DFT results

PBEsol on r²SCAN+rVV10 geometries run on freestanding (111)-oriented monoclinic HfO2 (P21/c) thin film with a thickness of 5 cation layers, 1 H2O adsorbed on each surface per 49 Å² cell (remark: not checked against measurements) finished: relative energy ΔE taking the bulk m-phase (P21/c) and isolated H2O at 0 K as zero = 252.7 meV per cation
one-shot HSE06 on r²SCAN+rVV10 orbitals and geometries run on slab model of the orthorhombic Pca21 Hf0.5Zr0.5O2 (110) surface (free-standing, 8 cation layers), spontaneous polarization along c, Hf/Zr/Hf/Zr plane sequence, top and bottom surfaces each with 4 H2O added per 37 Å² (remark: not checked against measurements) finished: relative energy ΔE taking the bulk m-phase (P21/c) and isolated H2O at 0 K as zero = -75.5 meV per cation, polymorph energy of the bulk from which the slab was cut, measured from the monoclinic (P21/c) bulk = 66.7 meV per cation
LDA on r²SCAN+rVV10 geometries run on freestanding (111)-oriented monoclinic ZrO2 (P21/c) thin film with a thickness of 2 cation layers, 4 H2O adsorbed on each surface per 49 Å² cell (remark: not checked against measurements) finished: relative energy ΔE taking the bulk m-phase (P21/c) and isolated H2O at 0 K as zero = -393.3 meV per cation